DFT results

crystal  space group  case  observed  method  result
Cu2La  P6/mmm, #191  at 10 GPa  -  LDA  average DOS within approximately ±0.2 eV of the Fermi level 0.625 states/eV per atom; average vF 5.153 10⁵ m/s
zinc-blende ZnS  F-43m  at 3 GPa  ZnS (β, F-43m) at ambient pressure: band gap = 3.6 eV (0 K)  GW (G₀W₀@PBE)  calculated smallest direct gap 3.537 eV